DFT results

The band of the O-H stretch of hydrogen-bonded OH bonded to Si (one mode per cell) at the reacting site before the step O-H* + O-Hf(OMe)3* → (O)2Hf(OMe)2* + MeOH (earlier: Hf(OMe)4 monomer binds at O-H and loses OMe as MeOH) on amorphous SiO2 with 4.1 OH per nm² (1.5 nm² cell) was studied in rev-vdW-DF2 (remark: one small patch, and a learned potential made the glass), where its mean length of the stretching bonds equals 1.001 Å.